First-principles data

With r²SCAN+rVV10, we obtain for a neutral Bi-site vacancy in BiScS<sub>3</sub> (#70) a change in net spin moment caused by a single vacancy of 0.00 Bohr magnetons. Calculations on a neutral Se vacancy in K3NaSn2Se (Fd-3m) with r²SCAN+rVV10 yield a change in net spin moment caused by a single vacancy of 0.00 Bohr magnetons. Calculations on a neutral O-site vacancy in CsBa<sub>7</sub>Ir<sub>12</sub>O<sub>36</sub>(O<sub>2</sub>) (#1) with r2SCAN yield a change in net spin moment caused by a single vacancy of 0.01 Bohr magnetons. With r2SCAN, we obtain for a neutral Bi vacancy in BiRuO4 (P21/c) a change in net spin moment caused by a single vacancy of 0.01 Bohr magnetons. Calculations on a neutral Ge vacancy in Cr2GeC (Cmcm) with r2SCAN yield a change in net spin moment caused by a single vacancy of 0.47 Bohr magnetons. Calculations on a neutral N vacancy in LiSi6N4 (Cc) with r2SCAN yield a change in net spin moment caused by a single vacancy of 0.00 Bohr magnetons. Calculations on a neutral Cu-site vacancy in CuHg<sub>2</sub>InSe<sub>4</sub> (#8) with r²SCAN+rVV10 yield a change in net spin moment caused by a single vacancy of 0.00 Bohr magnetons. With r²SCAN+rVV10, we obtain for a neutral S-site vacancy in PbSc<sub>2</sub>ZrS<sub>6</sub> (#12) a change in net spin moment caused by a single vacancy of 0.00 Bohr magnetons. Calculations on a neutral Mg-site vacancy in Mg<sub>2</sub>ZrN<sub>2</sub> (#164) with r²SCAN+rVV10 yield a change in net spin moment caused by a single vacancy of 0.00 Bohr magnetons. Calculations on a neutral O vacancy in Na5ErMo4O16 (I41/a) with r2SCAN (remark: 4f moments left out) yield a change in net spin moment caused by a single vacancy of 0.00 Bohr magnetons. With r2SCAN, we obtain for a neutral N-site vacancy in LiHf<sub>2</sub>N<sub>3</sub> (#12) a change in net spin moment caused by a single vacancy of 0.00 Bohr magnetons. With r2SCAN, we obtain for a neutral Mg-site vacancy in MgPt<sub>2</sub> (#227) a change in net spin moment caused by a single vacancy of 0.00 Bohr magnetons. With r2SCAN, we obtain for a neutral O vacancy in pyrochlore Y2Ti2O7 (Fd-3m) a change in net spin moment caused by a single vacancy of 0.00 Bohr magnetons. Calculations on a neutral Cu-site vacancy in CuInTe<sub>2</sub> (#122) with r²SCAN+rVV10 yield a change in net spin moment caused by a single vacancy of 0.00 Bohr magnetons. Calculations on a neutral O vacancy in Gd2Ge2O7 (P41212) with HSE06 yield a change in net spin moment caused by a single vacancy of 0.00 Bohr magnetons. Calculations on a neutral N-site vacancy in Ti<sub>7</sub>Nb<sub>2</sub>N<sub>9</sub> (#225) with r2SCAN yield a change in net spin moment caused by a single vacancy of 0.00 Bohr magnetons. With r2SCAN, we obtain for a neutral C-site vacancy in Hf<sub>2</sub>TaC<sub>3</sub> (#12) a change in net spin moment caused by a single vacancy of 0.00 Bohr magnetons. Calculations on a neutral I vacancy in CaMgBiI (P-3m1) with r²SCAN+rVV10 yield a change in net spin moment caused by a single vacancy of 1 Bohr magnetons. With r2SCAN, we obtain for a neutral N-site vacancy in Li<sub>8</sub>Hf<sub>3</sub>TiN<sub>8</sub> (#156) a change in net spin moment caused by a single vacancy of 0.82 Bohr magnetons. With r2SCAN, we obtain for a neutral O-site vacancy in Zr<sub>24</sub>GeO<sub>47</sub> (#1) a change in net spin moment caused by a single vacancy of 0.00 Bohr magnetons. Calculations on a neutral Te-site vacancy in LiIn<sub>2</sub>Al<sub>2</sub>As<sub>3</sub>Te<sub>2</sub> (#119) with r²SCAN+rVV10 yield a change in net spin moment caused by a single vacancy of 0.00 Bohr magnetons. Calculations on a neutral N-site vacancy in Mo<sub>6</sub>Ni<sub>3</sub>GaN<sub>2</sub> (#155) with r2SCAN yield a change in net spin moment caused by a single vacancy of 0.00 Bohr magnetons. With r²SCAN+U, we obtain for a neutral Si-site vacancy in NaCa<sub>3</sub>Mn<sub>4</sub>HSi<sub>8</sub>O<sub>23</sub> (#1) a change in net spin moment caused by a single vacancy of 0.00 Bohr magnetons. Calculations on a neutral N vacancy in Be9C3N2 (P2/m) with r2SCAN yield a change in net spin moment caused by a single vacancy of 0.00 Bohr magnetons.